Compound; Symmetry; Case; Method; Remark; Result; measured
C1 Cr2 N1 Nb2(110) slab; #99; 4.3 Å thick film; DFT (PBE); doubtful; near-Fermi-level density of states (DOS, window half-width ≈ 0.2 eV) 0.571 states/eV per atom; -
S2 V1; #164; two-dimensional structure, 3L; PW91; -; near-Fermi-level density of states (DOS, window half-width ≈ 0.2 eV) 0.686 states/eV per atom; -
Ni1 Pt1(11-20) slab; #187; 9.5 Å thick film; vdW-DF-cx; -; "near-Fermi-level density of states (DOS, window half-width ≈ 0.2 eV) 1.703 states/eV per atom; spin polarization near the Fermi level -65.10 %; maximum atom-resolved spin moment 0.839 μ_B"; -
WMo; Cmmm; (100) surface, 7.9 Å film; DFT (PBEsol); -; near-Fermi-level density of states (DOS, window half-width ≈ 0.2 eV) 1.308 states/eV per atom; -
Sb1 Se4 Ta1; #8; -; DFT-LDA; -; near-Fermi-level density of states (DOS, window half-width ≈ 0.2 eV) 0.346 states/eV per atom; -
Na1 Ni1 Se2; #15; -; DFT (PBE); -; near-Fermi-level density of states (DOS, window half-width ≈ 0.2 eV) 0.664 states/eV per atom; -
Cd1 Li1 Pt1 Sn1(110) slab; #216; 6.9 Å thick film; DFT (r2SCAN); doubtful; near-Fermi-level density of states (DOS, window half-width ≈ 0.2 eV) 0.359 states/eV per atom; -
ZrNbN2; P-6m2; (11-20) surface, 6.1 Å film; AM05; -; near-Fermi-level density of states (DOS, window half-width ≈ 0.2 eV) 0.538 states/eV per atom; -
Co1 Ni1 Si4(100) slab; #129; 3.8 Å thick film; DFT (PBE); -; near-Fermi-level density of states (DOS, window half-width ≈ 0.2 eV) 0.510 states/eV per atom; -
PdAu; -; (001) film, about 12 Å thick ({111} on the underlying cubic axes); DFT (r2SCAN); doubtful; near-Fermi-level density of states (DOS, window half-width ≈ 0.2 eV) 0.678 states/eV per atom; -
ZrTiN; Cmmm; (010) surface, 15.4 Å film; DFT (PBE); -; near-Fermi-level density of states (DOS, window half-width ≈ 0.2 eV) 0.833 states/eV per atom; -
Li1 Pd1; -; (11-20) thin film, ca. 10 Å thick, outermost lithium exchanged for cadmium; DFT (PBE); -; near-Fermi-level density of states (DOS, window half-width ≈ 0.2 eV) 0.331 states/eV per atom; -
C1 Hf2 Si1(100) slab; #31; 4.8 Å thick film; DFT (PBEsol); -; near-Fermi-level density of states (DOS, window half-width ≈ 0.2 eV) 0.770 states/eV per atom; -
Re; P63/mmc; (10-11) surface, 8.7 Å film; DFT (PBE); -; near-Fermi-level density of states (DOS, window half-width ≈ 0.2 eV) 0.794 states/eV per atom; -
Ga1 H2 Li1 Na1(110) slab; #107; 8.5 Å thick film; DFT (PBE); -; near-Fermi-level density of states (DOS, window half-width ≈ 0.2 eV) 0.104 states/eV per atom; -
B2 CoFe; #221; -; LDA (VWN); -; "near-Fermi-level density of states (DOS, window half-width ≈ 0.2 eV) 0.811 states/eV per atom; avg. Fermi velocity vF 3.509 10⁵ m/s; spin polarization near the Fermi level -59.89 %; maximum atom-resolved spin moment 2.731 μ_B"; ordered moment = 2.9 μB (for Fe)